First-principles data

r2SCAN meta-GGA gives AlYB₄ (Cmmm) an Y 4d partial density of states at the Fermi level per eV per Y atom of 0.27, an Al 3p partial density of states at the Fermi level per eV per Al atom of 0.041 and a B 2p partial density of states at the Fermi level per eV per B atom of 0.075.
r2SCAN meta-GGA predicts that GaCo₅Ti₄ (P4/mmm) has a density of states at the Fermi energy of 0.47 per eV per atom.
r2SCAN meta-GGA gives CaAg2InS4 (I-42m) a mean net atomic charge of Ag from Bader analysis of 0.47 e, a mean net atomic charge of Ca from Bader analysis of 1.57 e, a mean net atomic charge of In from Bader analysis of 1.32 e and a mean net atomic charge of S from Bader analysis of -0.96 e.
r2SCAN meta-GGA predicts that Ba3Rh2Au2 (C2/m) has a Ba 5d partial density of states at the Fermi level per eV per Ba atom of 0.27, a Rh 4d partial density of states at the Fermi level per eV per Rh atom of 0.55 and an Au 5d partial density of states at the Fermi level per eV per Au atom of 0.023.
r2SCAN meta-GGA predicts that K2AuTeO6 (C2/m) has a cell volume per atom of 15.2 Å^3/atom.
r2SCAN meta-GGA predicts that Al₂Pt₂MgCa (P-3m1) has a cell volume per atom of 18.9 Å^3/atom.
r2SCAN meta-GGA predicts that Fe₄Ba₂AsP₃ (Amm2) has a Ba 5d partial density of states at the Fermi level per eV per Ba atom of 0.11, a Fe 3d partial density of states at the Fermi level per eV per Fe atom of 0.15, an As 4s partial density of states at the Fermi level per eV per As atom of 0.006, an As 4p partial density of states at the Fermi level per eV per As atom of 0.048 and a P 3p partial density of states at the Fermi level per eV per P atom of 0.046.
r²SCAN+rVV10 predicts that BaIn2Bi (Cmcm) has an interband part of Im ε(ω) at a photon energy of 3 eV of 12 and an interband part of Im ε(ω) at a photon energy of 5 eV of 5.2.
r²SCAN+rVV10 gives C₃H₁₄AgClN₆OS₃ (P-1) a me* of 3.90 m₀.
r2SCAN meta-GGA predicts that Pd₉WMg₂ (P4/mmm) (remark: metallic, and in good metals electrons carry most of the heat) has a K/G of 2.47, a P-wave velocity VP of 4.80 km/s, a vt of 2.46 km/s, an average speed of sound of 2.76 km/s, a Debye temperature θD of 332 K and a κL,min of 0.89 W/m-K.
r2SCAN meta-GGA predicts that Cr3Rh7 (C2/m) has a formation enthalpy of -0.14 eV atom⁻¹.
r²SCAN+rVV10 gives Sc₅Sb₄Te (Immm) a compression modulus of 72 GPa.